First-principles data

DFT-r2SCAN run on MgTiGa2 [P4/mmm] finished: E_f = -0.35 eV per atom
DFT-PBEsol run on Sc4FePd [P4/mmm] finished: E_f = -0.32 eV per atom
DFT (LDA) run on NbPt₂S₄Te₂ [C2/m] finished: computed band-gap energy = 0.00 eV
vdW-DF-C09 run on LaMnRuP₂ [F222] finished: N(E) within ~0.4 eV of E_F = 0.655 states/eV per atom
TM run on UAl₂ (uranium dialuminide) [Fd3̄m], uniaxial strain ∥ [001]: +1% finished: total magnetic moment per atom = 0.85 μ_B/atom
DFT-PBEsol run on NiCo₂CuSn₄ [C2/m] (remark: without LO-TO splitting) finished: highest optical phonon frequency at Γ = 251 cm⁻¹
HISS run on ordered Fe₂CoSn₀.₂₅Ge₀.₇₅ [P4̄3m] finished: total magnetic moment per atom = 1.89 μ_B/atom
DFT-PBEsol run on CaNi₃SiGe₃O₁₂ [R3̄] (remark: doubtful: the cell isn't fully relaxed) finished: V/N = 9.2 Å³/atom